{"compound": "C₅H₁₂Cl₂N₂Pd", "space_group": "P2₁2₁2₁, orthorhombic", "system": "at 1.5 GPa", "method": "r²SCAN+rVV10", "remark": "doubtful", "hole mass (harmonic mean over directions) [m_e]": 4.555}
{"compound": "NbGeAs", "space_group": "P4/nmm, tetragonal", "method": "DFT-r2SCAN", "volume [Å³ per atom]": 17.0}
{"compound": "ordered Ga₀.₄Al₀.₆As", "space_group": "Cm, monoclinic", "method": "DFT-r2SCAN", "calculated band gap [eV]": 1.78}
{"compound": "AlZn₄Au₅", "space_group": "P4/mmm, tetragonal", "system": "on the lattice of Pd5Zn4Al", "method": "DFT-r2SCAN", "mean distance to the nearest neighbour [Å]": 2.623, "mean distance from the Au site to its 14 nearest neighbours [Å]": 2.804}
{"compound": "Cu₂SiSe₃", "space_group": "Cc, monoclinic", "system": "+1.5% biaxial strain in the (010) plane", "method": "DFT-PBEsol", "remark": "doubtful: the gap is so narrow that the bands may be inverted", "electron effective mass [electron masses]": 0.06}
{"compound": "PbPd", "space_group": "Pnma, orthorhombic", "method": "DFT (LDA)", "volume [Å³ per atom]": 20.2}
{"compound": "HgInPd₁₀Se₂", "space_group": "I4/mmm, tetragonal", "system": "-2% biaxial strain in the (001) plane", "method": "PET-MAD-S 1.6 (machine-learned potential)", "volume [Å³ per atom]": 16.3}
{"compound": "SnBi4S7", "space_group": "P-3m1", "method": "vdW-DF-cx", "volume [Å³ per atom]": 25.6}
{"compound": "Al₈Ga₄AuPtLa₂", "space_group": "I4/mmm, tetragonal", "method": "vdW-DF3-opt1", "density of states within about 0.4 eV of the Fermi level [states/eV per atom]": 0.243}
{"compound": "LuS₂", "space_group": "C2/m, monoclinic", "method": "WC", "calculated band gap [eV]": 1.71}
{"compound": "Ta2NbWCo8", "space_group": "P-4m2", "method": "DFT-PBEsol", "remark": "doubtful: two programs disagree under PBEsol", "reflectance at 589 nm [%]": 55.92, "extinction coefficient at 589 nm": 3.271, "extinction coefficient at 193 nm": 2.253}
{"compound": "Hf₂ZrSeS₅", "space_group": "Cm, monoclinic", "method": "rev-vdW-DF2", "volume [Å³ per atom]": 22.6}
{"compound": "TiHf₃C₃N", "space_group": "Amm2, orthorhombic", "method": "DFT-PBEsol", "formation energy [eV per atom]": -1.25}
{"compound": "CoN", "space_group": "F-43m", "system": "+2% biaxial strain in the (110) plane", "method": "BLYP", "density of states within about 0.2 eV of the Fermi level [states/eV per atom]": 0.791, "mean Fermi velocity [10⁵ m/s]": 4.570, "energy relative to the unstrained cell [meV/atom]": 6.486, "mean in-plane stress, positive in tension [GPa]": 5.258}
{"compound": "Co₃Ir₃W₂", "space_group": "Pm, monoclinic", "method": "DFT-r2SCAN", "reflectance at 589 nm [%]": 61.31, "refractive index at 589 nm": 5.475, "extinction coefficient at 589 nm": 3.832, "refractive index at 193 nm": 1.251, "extinction coefficient at 193 nm": 2.568}
{"compound": "CrV₂TiN₄", "space_group": "Imma, orthorhombic", "system": "Imma order with 46% unlike pairs", "method": "PBEsol+DMFT", "largest lasting moment of a d shell in the paramagnet [μB]": 2.197, "largest instantaneous moment of a d shell [μB]": 2.621}
{"compound": "Ti4S4Se3Te", "space_group": "P3m1", "method": "mBEEF", "remark": "doubtful: it includes the strain energy of another functional's geometry", "formation energy [eV per atom]": -1.22}
{"compound": "cubic perovskite lanthanum scandium oxide", "space_group": "Pm3̄m, cubic", "method": "PET-OMat-S (machine-learned potential)", "remark": "without LO-TO splitting", "highest zone-center phonon [cm⁻¹]": 624}
{"compound": "Re2MoTe6", "space_group": "C2/m", "method": "rev-vdW-DF2", "density of states within about 0.2 eV of the Fermi level [states/eV per atom]": 0.569}
{"compound": "Ta₂Hf₃N₅", "space_group": "C2/m, monoclinic", "method": "PET-OMAD-S (machine-learned potential)", "bulk modulus [GPa]": 261}
{"compound": "CsLaIn2Cl6", "space_group": "R3", "method": "DFT-PBEsol", "remark": "doubtful", "electron effective mass [electron masses]": 6.87}
{"compound": "ordered Mg₀.₅Hg₀.₅S₀.₂₅Se₀.₇₅", "space_group": "P3m1, trigonal", "system": "on the lattice of Mg2Cd2SSe3", "method": "DFT-HSE06", "bulk modulus [GPa]": 54}
{"compound": "Ti₂N₂S", "space_group": "P3̄m1, trigonal", "method": "DFT-HSE06", "bulk modulus [GPa]": 188}
{"compound": "TlC₄O₂F₂", "space_group": "P1̄, triclinic", "system": "-1.5% uniaxial strain along [010]", "method": "B3PW91", "calculated smallest direct gap [eV]": 4.391}
{"compound": "C₅RuSe₅", "space_group": "C2/c, monoclinic", "system": "at 8 GPa", "method": "r²SCAN+rVV10+SOC", "volume [Å³ per atom]": 18.2}
{"compound": "Ru₂BaSiP", "space_group": "I4mm, tetragonal", "method": "PET-OMat-S (machine-learned potential)", "remark": "without LO-TO splitting", "highest zone-center phonon [cm⁻¹]": 382}
{"compound": "Ti₂ScLiO₆", "space_group": "R3, rhombohedral", "method": "DD-RSH-CAM", "calculated band gap [eV]": 6.07}
{"compound": "TiAl₂MnO₆", "space_group": "R3, rhombohedral", "method": "DFT-PBEsol", "remark": "not the ground state", "shear modulus (Hill average) [GPa]": 98.36, "Young's modulus (Hill average) [GPa]": 255.2, "elastic constant C11 [GPa]": 377.4, "elastic constant C12 [GPa]": 175.8, "elastic constant C13 [GPa]": 118.8, "elastic constant C33 [GPa]": 321.7}
{"compound": "AlNi₂Co", "space_group": "P4/mmm, tetragonal", "method": "AM05", "magnetic moment [μB per atom]": 0.41}
{"compound": "Y₂SrSe₄", "space_group": "P2/m, monoclinic", "method": "PET-OMAD-S (machine-learned potential)", "volume [Å³ per atom]": 29.2}
{"compound": "AgBaCl₆", "space_group": "R3̄m, rhombohedral", "method": "DFT-PBEsol", "volume [Å³ per atom]": 25.0}
{"compound": "Ti₂YS₄I", "space_group": "P4/mmm, tetragonal", "system": "-1% biaxial strain in the (001) plane", "method": "DFT-r2SCAN", "strain normal to the (001) plane [%]": 0.777}